{"formula": "(100) tetragonal BaPdP surface", "sg": "I41md", "case": "10.9 Å film", "xc": "LDA", "average DOS within approximately ±0.2 eV of the Fermi level [states/eV per atom]": 0.661}
{"formula": "tetragonal ordered NiGa0.8Al0.2", "sg": "P4/mmm", "xc": "HSE12s", "average DOS within approximately ±0.2 eV of the Fermi level [states/eV per atom]": 0.262}
{"formula": "Ga", "case": "(010) slab, about 12 Å thick, with Al for the outermost Ga", "xc": "PBEsol+D4", "remark": "doubtful", "average DOS within approximately ±0.2 eV of the Fermi level [states/eV per atom]": 0.408}
{"formula": "(11-20) trigonal LaAu2ZnAl2 surface", "sg": "P-3m1", "case": "6.6 Å film", "xc": "HSE06", "average DOS within approximately ±0.2 eV of the Fermi level [states/eV per atom]": 0.496}
{"formula": "Rh5Ni", "case": "(110) slab, about 8 Å thick ({100} on the underlying cubic axes), with Pt for the outermost Ni", "xc": "PBEsol", "average DOS within approximately ±0.2 eV of the Fermi level [states/eV per atom]": 1.927}
{"formula": "(10-10) trigonal CaMgPt2Al2 surface", "sg": "P-3m1", "case": "15.2 Å film", "xc": "r2SCAN", "remark": "doubtful", "average DOS within approximately ±0.2 eV of the Fermi level [states/eV per atom]": 0.433}
{"formula": "Fe3AlGe", "sg": "R-3m", "xc": "r2SCAN", "average DOS within approximately ±0.2 eV of the Fermi level [states/eV per atom]": 0.449, "spin polarization near the Fermi level [%]": -13.32, "maximum local spin moment [μB]": 2.469}
{"formula": "Mn2Ga5", "case": "(100) slab, about 9 Å thick, with Sn for the outermost Ga", "xc": "PBEsol", "average DOS within approximately ±0.2 eV of the Fermi level [states/eV per atom]": 0.553, "spin polarization near the Fermi level [%]": -1.85, "maximum local spin moment [μB]": 2.580}
{"formula": "(10-10) hexagonal Mg3La3AuIn2 surface", "sg": "P-62m", "case": "6.6 Å film", "xc": "HSE06", "remark": "doubtful", "average DOS within approximately ±0.2 eV of the Fermi level [states/eV per atom]": 0.876}
{"formula": "(11-20) rhombohedral NiCuAl3 surface", "sg": "R3m", "case": "5.5 Å film", "xc": "r2SCAN", "remark": "doubtful", "average DOS within approximately ±0.2 eV of the Fermi level [states/eV per atom]": 0.413}
{"formula": "tetragonal Pt3Cu2", "sg": "P4/m", "xc": "r2SCAN+SOC", "average DOS within approximately ±0.2 eV of the Fermi level [states/eV per atom]": 0.876}
{"formula": "Ag4Al3", "sg": "I4/mmm", "xc": "LDA (VWN)", "remark": "doubtful", "average DOS within approximately ±0.2 eV of the Fermi level [states/eV per atom]": 0.272}
{"formula": "Sc4SiPS2", "case": "(100) slab, about 10 Å thick, with In for the outermost Sc", "xc": "WC", "remark": "doubtful", "average DOS within approximately ±0.2 eV of the Fermi level [states/eV per atom]": 0.203}
{"formula": "(001) cubic NaCrF6 surface", "sg": "Fm-3m", "case": "12.2 Å film", "xc": "r2SCAN", "remark": "doubtful: the run may have ended in a false, metastable or unconverged electronic or spin state", "average DOS within approximately ±0.2 eV of the Fermi level [states/eV per atom]": 0.354}
{"formula": "Ti6WAl5", "sg": "Cmmm", "case": "(010) surface, 6.2 Å film", "xc": "r2SCAN", "average DOS within approximately ±0.2 eV of the Fermi level [states/eV per atom]": 1.320}
{"formula": "tetragonal Ta3VW2", "sg": "P4/mmm", "xc": "SOGGA", "average DOS within approximately ±0.2 eV of the Fermi level [states/eV per atom]": 1.043}